Computed values

Calculations on free carriers (electrons) in GeSi$_7$ (P$\bar{4}$3m, no. 215) with r²SCAN+SOC (remark: The undoped crystal's own electrons and holes change the coefficient by 10 μV/K or more up to 10¹⁸ per cm³ at 600 K and up to 10¹⁹ at 900 K, and the second set's often at heavier doping and lower temperature too. Those values, of which some even have their sign reversed, hang on the gap, and on giving electrons and holes the same relaxation time. r2SCAN usually makes a gap too narrow. HSE06 gives these bands a gap of 0.94 eV) yield a Seebeck coefficient at 900 K and a carrier concentration of 1e+18 cm⁻³ of 7 uV/K, a Seebeck coefficient at 900 K and a carrier concentration of 1e+19 cm⁻³ of -353 uV/K, a Seebeck coefficient at 900 K and a carrier concentration of 1e+20 cm⁻³ of -241 uV/K and a Seebeck coefficient at 900 K and a carrier concentration of 1e+21 cm⁻³ of -120 uV/K.

Calculations on (H$_3$O)LiSO$_4$ (Pna2$_1$, no. 33) with DFT (r2SCAN) yield a Fröhlich polaron constant α of conduction electrons of 2.94, an electron polaron binding energy of 270 meV, an electron polaron effective mass of 1.1 m_0, an α$_h$ of 11.8 and an average LO phonon energy of 88 meV.

With DFT (r2SCAN), we obtain for Ba$_3$SrRe$_2$O$_9$ (P6$_3$/m, no. 176) a phonon band center of 279 1/cm, a Debye temperature Θ$_D$ based on the mean phonon frequency ⟨ω⟩ of 536 K, a max. phononic bandgap width of 48 1/cm, a zero-point energy of 51.9 meV per atom and a gravimetric heat capacity at constant volume (298 K) of 0.306 J g⁻¹ K⁻¹.

With DFT (r2SCAN), we obtain for RuP$_3$ (P$\bar{1}$, no. 2) (at 300 K) a cubic anharmonic force as a percentage of the harmonic force at classical thermal displacements of 11, a percentage of the inverse lifetime of heat-carrying phonons due to four-phonon collisions of 1 and a percent of lattice heat conduction due to interband phonon tunneling of 0.00.

With r²SCAN+SOC, we obtain for holes in LaAgPb (P63mc) (remark: The undoped crystal's own electrons and holes change the coefficient by 10 μV/K or more up to 10²⁰ per cm³ at 300 K, up to 10²⁰ at 600 K and up to 10²⁰ at 900 K, and the second set's often at heavier doping and lower temperature too. Those values, of which some even have their sign reversed, hang on the overlap, and on giving electrons and holes the same relaxation time. r2SCAN can close a real gap) a Seebeck coefficient at 600 K and a carrier concentration of 1e+18 cm⁻³ of -43 uV/K, a Seebeck coefficient at 600 K and a carrier concentration of 1e+19 cm⁻³ of -41 uV/K, a Seebeck coefficient at 600 K and a carrier concentration of 1e+20 cm⁻³ of -17 uV/K and a Seebeck coefficient at 600 K and a carrier concentration of 1e+21 cm⁻³ of 52 uV/K.

Calculations on ilmenite magnesium titanium trioxide with DFT (r2SCAN) yield a Mg root mean square displacement (1D RMSD) at 298 K of 0.072 Å, a Ti root mean square displacement (1D RMSD) at 298 K of 0.061 Å and an O root mean square displacement (1D RMSD) at 298 K of 0.070 Å.

Calculations on Sr$_2$ZnUO$_6$ (P2$_1$/c, no. 14) with DFT (r2SCAN) yield a highest lattice vibrational frequency of 734 1/cm, a phonon band center of 274 1/cm, a Debye temperature Θ$_D$ based on the mean phonon frequency ⟨ω⟩ of 525 K, a max. phononic bandgap width of 45 1/cm, a zero-point energy of 50.9 meV per atom and a gravimetric heat capacity at constant volume (298 K) of 0.366 J g⁻¹ K⁻¹.

With r²SCAN+rVV10, we obtain for KPrSiSe$_4$ (P2$_1$, no. 4) (at 300 K) a phonon frequency below which 50% of the heat is carried for a grain size of 100 nm of 31 1/cm and a phonon frequency below which 90% of the heat is carried for a grain size of 100 nm of 135 1/cm.

Calculations on BaSm2PdO5 (P4/mbm) (at 300 K) with DFT (r2SCAN) yield a phonon frequency below which 50% of the heat is carried for a grain size of 100 nm of 81 1/cm and a phonon frequency below which 90% of the heat is carried for a grain size of 100 nm of 321 1/cm.

Calculations on orthorhombic cobalt ditelluride (Pnnm, no. 58) with DFT (r2SCAN) (remark: without LO-TO splitting) yield a top zone-centre optical mode of 219 1/cm.

With r²SCAN+U, we obtain for BaCr$_2$O$_4$ (Pmmn, no. 59) (at 300 K) a phonon frequency below which 50% of the heat is carried of 145 1/cm and a phonon frequency below which 90% of the heat is carried of 287 1/cm.

Calculations on Hf$_3$O$_3$N$_2$ (Cm, no. 8) (at 300 K) with DFT (r2SCAN) yield a phonon frequency below which 50% of the heat is carried for a grain size of 100 nm of 82 1/cm and a phonon frequency below which 90% of the heat is carried for a grain size of 100 nm of 199 1/cm.